Simulation summary

NH-precovered Rh(211) (7.5 NH per nm²) with adsorbed RhCl(CO)2, lateral cell area: 1.07 nm² / rev-vdW-DF2 (remark: the layer rearranges into a higher form than its reference, and a lower one may exist; an adsorbed state may be short-lived) / shortest bond between an Rh atom of the adsorbate and an Rh atom of the surface: 2.61 angstrom / nearest-neighbour C_ads–Rh_surf distance: 2.04 angstrom / nearest-neighbour Cl_ads–Rh_surf distance: 2.45 angstrom / length of the longest Rh-C bond within the adsorbed species: 1.94 angstrom / d(C–O) in the adsorbate: 1.19 angstrom / d(Rh–Cl) in the adsorbate: 2.52 angstrom